Calculated properties

compound & symmetry & system & functional & remark & result \\
\hline
hafnium(IV) silicate (HfSiO$_{4}$) & I4$_{1}$/amd, tetragonal & silicon-on-hafnium antisite defect neighboring titanium at the hafnium position (Si$_{\mathrm{Hf}}$–Ti$_{\mathrm{Hf}}$), lowest-energy structure taken separately for each charge & r²SCAN & not checked against measurements & (0/-1) thermodynamic transition level above the valence band edge 3.21 eV; pressure coefficient of the (0/-1) transition level relative to the valence band maximum 33 meV/GPa; pressure coefficient of the (0/-1) transition level relative to the conduction band, as depth below the CBM -8 meV/GPa \\
zinc blende gallium monoarsenide & - & selenium at the arsenic position neighboring hydrogen at an interstitial site (Se$_{\mathrm{As}}$–H$_{\mathrm{i}}$), total spin moment of 0 μB in the +2 charge state and 1 μB in the +1 charge state, with a metastable structure in the +1 charge state & HSE & one charge is never the lowest (negative U); the pair isn't bound at some charges & (+2/+1) thermodynamic transition level above the valence band edge 0.97 eV; (+2/+1) thermodynamic transition level below the conduction band edge 0.38 eV \\
m-hafnium dioxide & - & calcium at the hafnium position neighboring niobium at the hafnium position (Ca$_{\mathrm{Hf}}$–Nb$_{\mathrm{Hf}}$), lowest-energy structure taken separately for each charge & r²SCAN & the pair may not be bound; not checked against measurements & (-2/-3) thermodynamic transition level above the valence band edge 4.27 eV; pressure coefficient of the (-2/-3) transition level relative to the valence band maximum 34 meV/GPa; pressure coefficient of the (-2/-3) transition level relative to the conduction band, as depth below the CBM -29 meV/GPa \\
monoclinic ZrO2 & P21/c & Ga on Zr's site, net spin 1 μB at charge 0 and 0 μB at charge -1 & HISS & the same atoms are lower as another defect; this method missed its lab check & (0/-1) thermodynamic transition level above the valence band edge 1.41 eV; (0/-1) thermodynamic transition level below the conduction band edge 4.73 eV \\
cubic scandium(III) oxide & Ia$\bar{3}$, cubic & tungsten at an interstitial site (W$_{\mathrm{i}}$) & r2SCAN with HSE06 band edges & a lower state may be missing; spin-orbit coupling matters here, and is left out; less sure for a partly filled d or f shell; an unsure finite-size correction; a charge may not be stable; the host's gap may be too narrow & (+3/+2) thermodynamic transition level above the valence band edge 2.84 eV; (+3/+2) thermodynamic transition level below the conduction band edge 2.85 eV \\
diamond (carbon) & - & substitutional germanium atom neighboring a substitutional magnesium atom (Ge$_{\mathrm{C}}$–Mg$_{\mathrm{C}}$), spin magnetic moments of 1 and 0 μB in charge states -1 and -2, respectively & r²SCAN & it has rearranged away from the named sites; the pair isn't bound at some charges; one charge would lose its carrier to a band; this method missed its lab check & (-1/-2) thermodynamic transition level above the valence band edge 4.37 eV; (-1/-2) thermodynamic transition level below the conduction band edge -0.01 eV \\
low quartz (silicon(IV) oxide) & - & gallium at the silicon position neighboring zirconium at the silicon position (Ga$_{\mathrm{Si}}$–Zr$_{\mathrm{Si}}$), total spin moment of 2 μB in the +1 charge state and 1 μB in the 0 charge state, with a metastable structure in the 0 charge state & DD-r2SCAN & it has rearranged away from the named sites; the same atoms are lower as another defect & (+1/0) thermodynamic transition level above the valence band edge 2.26 eV; (+1/0) thermodynamic transition level below the conduction band edge 8.32 eV \\
Al$_{4}$Sb$_{3}$As & P$\bar{4}$3m, cubic & phosphorus at the aluminum position (P$_{\mathrm{Al}}$), atomically ordered alloy & G0W0@r2SCAN + r2SCAN+rVV10 relaxation energies & spin-orbit coupling matters here, and is left out; not converged with the cell's size; not checked against measurements & (+1/0) thermodynamic transition level above the valence band edge 0.75 eV \\
corundum (aluminium oxide) & - & gallium at the aluminum position neighboring hydrogen at an interstitial site (Ga$_{\mathrm{Al}}$–H$_{\mathrm{i}}$), lowest-energy structure taken separately for each charge & DD-r2SCAN & not checked against measurements & (+1/-1) thermodynamic transition level above the valence band edge 6.49 eV; pressure coefficient of the (+1/-1) transition level relative to the valence band maximum 6 meV/GPa; pressure coefficient of the (+1/-1) transition level relative to the conduction band, as depth below the CBM 44 meV/GPa \\
rhombohedral LaAlO3 & R-3c & Sr on La's site, net spin 2 μB at charge +1 and 1 μB at charge 0 & HSE & - & (+1/0) thermodynamic transition level above the valence band edge 0.12 eV; (+1/0) thermodynamic transition level below the conduction band edge 5.35 eV \\
sinoite (disilicon dinitride oxide) & - & boron at the silicon position neighboring phosphorus at the silicon position (B$_{\mathrm{Si}}$–P$_{\mathrm{Si}}$), lowest-energy structure taken separately for each charge & r²SCAN & its two charges lie on unlike sites or axes; one charge would lose its carrier to a band; not checked against measurements & (+1/0) thermodynamic transition level above the valence band edge -0.26 eV; pressure coefficient of the (+1/0) transition level relative to the valence band maximum 63 meV/GPa; pressure coefficient of the (+1/0) transition level relative to the conduction band, as depth below the CBM 3 meV/GPa \\
cubic calcium difluoride & - & oxygen at the fluorine position neighboring oxygen at the fluorine position (O$_{\mathrm{F}}$–O$_{\mathrm{F}}$), lowest-energy structure taken separately for each charge & r²SCAN & not checked against measurements & (+2/+1) thermodynamic transition level above the valence band edge 1.25 eV; pressure coefficient of the (+2/+1) transition level relative to the valence band maximum -45 meV/GPa; pressure coefficient of the (+2/+1) transition level relative to the conduction band, as depth below the CBM 113 meV/GPa \\
alpha-gallium mononitride & - & manganese at the gallium position neighboring oxygen at the nitrogen position (Mn$_{\mathrm{Ga}}$–O$_{\mathrm{N}}$), lowest-energy structure taken separately for each charge & HSE & the pair may not be bound; not checked against measurements & (+2/+1) thermodynamic transition level above the valence band edge 0.29 eV; pressure coefficient of the (+2/+1) transition level relative to the valence band maximum 2 meV/GPa; pressure coefficient of the (+2/+1) transition level relative to the conduction band, as depth below the CBM 36 meV/GPa \\
wurtzite beryllium monoxide & P6$_{3}$mc, hexagonal & tantalum at an interstitial site (Ta$_{\mathrm{i}}$) & DD-RSH-CAM & a lower state may be missing; spin-orbit coupling matters here, and is left out; less sure for a partly filled d or f shell; the host's gap may be too wide; the guest may have taken a host atom's site; this method missed its lab check & (+4/+3) thermodynamic transition level above the valence band edge 4.11 eV; (+4/+3) thermodynamic transition level below the conduction band edge 7.55 eV; (+1/0) thermodynamic transition level above the valence band edge 8.27 eV; (+1/0) thermodynamic transition level below the conduction band edge 3.39 eV \\
wurtzite AlN & P63mc & Ca on Al's site next to a vacancy of Al, net spin 2 μB at charge +2 and 1 μB at charge +1 & HISS & the same atoms are lower as another defect; this method missed its lab check & (+2/+1) thermodynamic transition level above the valence band edge 1.24 eV; (+2/+1) thermodynamic transition level below the conduction band edge 5.38 eV \\
diamond cubic elemental silicon & Fd$\bar{3}$m, cubic & substitutional gallium atom neighboring nickel at an interstitial site (Ga$_{\mathrm{Si}}$–Ni$_{\mathrm{i}}$), spin magnetic moments of 1 and 0 μB in charge states 0 and -1, respectively & DD-r2SCAN & - & (0/-1) thermodynamic transition level above the valence band edge 0.59 eV; (0/-1) thermodynamic transition level below the conduction band edge 0.56 eV \\
interstitial O in amorphous InGaZnO4 & - & at a site where it rests at charge 0 as a peroxide ion, with O bonded to Ga at 1.86 Å, and O bonded to Zn at 2.01 Å, In at 2.15 Å & r²SCAN & a learned potential made the glass; not checked against measurements, and a related check on crystals missed; one site in one model; includes a lasting rearrangement of the glass & (0/-2) thermodynamic transition level above the valence band edge 0.50 eV \\
MgZn$_{3}$Se$_{4}$ & P$\bar{4}$3m, cubic & phosphorus at the selenium position (P$_{\mathrm{Se}}$), atomically ordered alloy & DD-RSH-CAM & a charge may not be stable; an unsure finite-size correction; this method missed its lab check & (+5/+3) thermodynamic transition level above the valence band edge 0.01 eV; (+5/+3) thermodynamic transition level below the conduction band edge 3.36 eV \\
hafnium zirconate (HfZrO$_{4}$) & Pc, monoclinic & gold at the hafnium position (Au$_{\mathrm{Hf}}$), spin magnetic moments of 0 and 1 μB in charge states +1 and 0, respectively & DD-r2SCAN & - & (+1/0) thermodynamic transition level above the valence band edge 1.58 eV; (+1/0) thermodynamic transition level below the conduction band edge 4.75 eV \\
zinc blende SiGe & F$\bar{4}$3m, cubic & phosphorus at the germanium position neighboring the silicon vacancy (P$_{\mathrm{Ge}}$–V$_{\mathrm{Si}}$), chemically ordered alloy, total spin moment of 1 μ_B in the 0 charge state and 2 μ_B in the -1 charge state & DD-r2SCAN & the spin is unsure & (0/-1) thermodynamic transition level above the valence band edge 0.42 eV; (0/-1) thermodynamic transition level below the conduction band edge 0.68 eV \\
isolated Ti adatom on 2% biaxially compressed free-standing monolayer 2H-WS$_{2}$ & - & - & r2SCAN+rVV10 & such values missed their lab check & (+2/+1) thermodynamic transition level above the valence band edge -0.12 eV; (+2/+1) thermodynamic transition level below the conduction band edge 2.23 eV; charge-state transition energy E(+2/+1) on the absolute vacuum scale -5.99 eV \\
β-trisilicon tetranitride & - & magnesium at the silicon position neighboring a silicon-on-nitrogen antisite defect (Mg$_{\mathrm{Si}}$–Si$_{\mathrm{N}}$), N site, CN = 3 (Si), d$_{avg}$ = 1.74 Å, M = 0 μB (q = -1), 1 μB (q = -2), metastable at q = -1 & HSE & - & (-1/-2) thermodynamic transition level above the valence band edge 3.90 eV; (-1/-2) thermodynamic transition level below the conduction band edge 1.87 eV \\
zircon-type ZrSiO$_{4}$ & - & carbon at the oxygen position (C$_{\mathrm{O}}$) & r2SCAN with HSE06 band edges & an unsure finite-size correction; the host's gap may be too narrow & (+6/+4) thermodynamic transition level above the valence band edge 1.17 eV; (+6/+4) thermodynamic transition level below the conduction band edge 5.28 eV \\
cubic Dy$_2$O$_3$ & - & substitutional Pd impurity at the Dy site, at the 8a Wyckoff position with 6 O nearest neighbours, average distance 2.28 Å & HSE & less sure for a partly filled d or f shell; the host's gap may be too narrow & (-2/-3) thermodynamic transition level above the valence band edge 4.30 eV; (-2/-3) thermodynamic transition level below the conduction band edge 1.16 eV \\